| Crystal | System | Functional | Remark | ΔE_mix vs. isostructural 2D MoS2 and 2D TaS2 [meV per atom] |
|---|---|---|---|---|
| Mo3TaS8 | 2D form | MACE-MPA-0 (machine-learned potential) | doubtful: the cell and its end members may not have kept one structure | 11.22 |